Computed values

We ran r2SCAN on Au2PtAg3 (C2) and found that its density is 14.93 g/cm3, its average nearest-neighbor distance ⟨d_NN⟩ is 2.854 Å, its unit-cell edge length a is 4.996 Å, its b-axis length is 8.646 Å, its c is 5.014 Å and its conventional unit-cell parameter β is 110.4 degrees.
When the (110) zinc telluride surface (F-43m) (10.9 Å film) is calculated with WC, the electron affinity χ is 3.6 eV. Experimentally, ZnTe (F-43m) has an electron affinity of 3.5 eV (300 K).
When a neutral Se vacancy in Se (P3121) (27-atom cell, from the pure elements) is calculated with LDA (remark: doubtful: it includes the strain energy of another functional's geometry), the E_form is 1.4 eV.
When the (001) surface of WMo (Pmmm) (15.6 Å film) is calculated with PBE, the E_vac − E_F is 4.6 eV.
When the (010) surface of M'-YTaO4 (P2/c) (16.3 Å film) is calculated with PBEsol, the ionization potential is 7.6 eV.
We ran PBEsol on the (100) WTa surface (Cmmm) (6.5 Å film) and found that its E_vac − E_F is 3.4 eV.
We ran PBEsol on GeCr2SiTe6 (R3) and found that its calculated largest gap near E_F is 0.324 eV and its calculated HOMO-LUMO gap is 0.324 eV.
We ran PBEsol on a V(Al)^0 center (next to 2 Co) in Al4CoLa (Pmma) (24-atom cell) and found that its mean radial displacement of the defect's first coordination shell (positive outward) is 0.068 Å and its maximum host-atom displacement Δr_max is 0.114 Å.
When Ag3Na3K2Se4 (Cm) is calculated with PBE, the Ag–neighbour distance averaged over the 9 closest atoms is 3.142 Å and the Na–neighbour distance averaged over the 9 closest atoms is 3.199 Å.
We ran r2SCAN on a Ba(Rb) center in rubidium (Im-3m) (1 in 32) and found that its unit-cell edge length a is 5.724 Å, its average distance from the impurity site to the 8 nearest atoms is 4.954 Å and its per-atom volume change ΔV/V_0 is -1.097 %.
We ran LDA on theta-CuAl2 (I4/mcm) and found that its unit-cell edge length a is 5.948 Å and its c is 4.791 Å. In the lab, it shows a = 6.066, c = 4.874 Å (θ (tetragonal)).
We ran MACE-MPA-0 (machine-learned potential) on the (100) surface of SrI2 (Pnma) (18.9 Å film) and found that its γ_surf is 0.1 J m-2.
When BiSi2NbO8 (I-4m2) is calculated with PBE0@PBE, the calculated band gap is 3.3 eV.
We ran PET-OMat-S (machine-learned potential) on Ni2SiGe (Pmc21) and found that its polycrystalline transverse sound velocity is 2.845 km/s and its θ_D from the mean sound velocity is 405.0 K.
We ran r2SCAN on a film, in (0001) orientation, of tantalum digermanide (about 9 Å thick, with W for the outermost Ta) and found that its E_vac − E_F is 4.6 eV.
When a P(Te) center in CaTe2 (Pa-3) (1 in 16) is calculated with r2SCAN, the total magnetization of the cell is 0.998 μB and the largest atomic spin magnetic moment is 0.260 μB.
When the (110) C-type lutetium pyrosilicate surface (15.9 Å film) is calculated with AM05 (remark: doubtful: it includes the strain energy of another functional's geometry), the γ_surf is 1.1 J m-2.
We ran PBEsol on Sn4Ni4Co3 (P3m1) and found that its DOS within ~0.4 eV of E_F is 0.966 states/eV per atom, its spin polarisation near the Fermi level is -2.46 % and its largest atomic spin magnetic moment is 0.406 μB.
When a P(O) center in HAlO2 (Pa-3) (1 in 16) is calculated with PBE+D3 (remark: doubtful: it includes the strain energy of another functional's geometry), the ΔE_sub is 8.7 eV.
When the (100) SnNiAg2 surface (P4/nmm) (4.2 Å film) is calculated with r2SCAN, the DOS within ~0.2 eV of E_F is 0.553 states/eV per atom.
We ran HSEsol on ScGeBiTe4 (R3m) and found that its calculated band gap is 1.1 eV.
We ran MACE-MPA-0 (machine-learned potential) on GaAl3O6 (R3) and found that its volume per atom is 9 A^3/atom.
We ran PBE+D3(BJ) on InGaS2 (P63mc) and found that its enthalpy of formation is -0.6 eV per atom.
When a 2D form of TiPI (P3m1) (2 layers) is calculated with PBE+D3(BJ), the energy of cleavage is 0.6 J m-2.